Computed values

crystal, system, functional, remark, ¹⁷O NMR quadrupolar coupling parameter C_Q [MHz]
amorphous ternary oxide containing indium and gallium in a mole ratio of 1 to 2, "O atom (bonded to 2 In and 1 Ga at 1.84 to 2.12 Å), defect-free, melt-quenched sample 3", LAK on r²SCAN geometries, such values missed their lab check; a learned potential made the glass, 4.00